Computed values

low-density a-InGaZnO4 (ρ = 4.75 g/cm³), O atom (neighbours Zn at 1.79 Å (which has 3 O), In at 2.09 Å (5 O), In at 2.26 Å (5 O); 3.45 Å from the defect) at an O vacancy (charge +1; the missing O was bonded to 2 In and 1 Zn; nearest metals In at 2.0 Å, In at 2.5 Å, Zn at 2.7 Å, Ga at 3.3 Å and In at 3.6 Å) | LAK on r2SCAN geometries (remark: not checked against measurements; a learned potential made the glass; this form is never the stable one in HSE06) | one-third of the trace of the ¹⁷O hyperfine tensor: -50.5 MHz | principal value of A(¹⁷O) with the smallest magnitude: -34.3 MHz | principal ¹⁷O HFCC (middle in magnitude): -35.1 MHz | largest-magnitude ¹⁷O A-tensor principal component: -82.0 MHz
amorphous In-Ga-O with In:Ga = 1:5, O atom (neighbours Ga at 1.84 Å (which has 3 O), Ga at 1.89 Å (4 O), Ga at 1.99 Å (5 O); 2.83 Å from the defect) at an O vacancy (charge +1; the missing O was bonded to 3 Ga; nearest metals Ga at 1.8 Å, Ga at 1.8 Å, Ga at 2.0 Å, Ga at 3.3 Å and Ga at 3.5 Å) | HSE06 on r2SCAN geometries (remark: not checked against measurements; a learned potential made the glass; this form is never the stable one in HSE06) | one-third of the trace of the ¹⁷O hyperfine tensor: -55.7 MHz | principal value of A(¹⁷O) with the smallest magnitude: -45.4 MHz | principal ¹⁷O HFCC (middle in magnitude): -46.6 MHz | largest-magnitude ¹⁷O A-tensor principal component: -75.2 MHz